{"compound": "tetragonal strontium titanium oxide", "system": "titanium–oxygen divacancy (VTi–VO), charge -2, on the O site with 2 Ti at 1.96 Å and 4 Sr at 2.67 to 2.85 Å, atom: Ti with 5 O at 1.78 to 1.95 Å, 2.1 Å from the defect", "method": "PBEsol ΔSCF on r2SCAN geometries", "remark": "such values missed their lab check, which had only other elements", "core-level Ti 2p binding-energy shift (relative to the perfect crystal) [eV]": -0.27}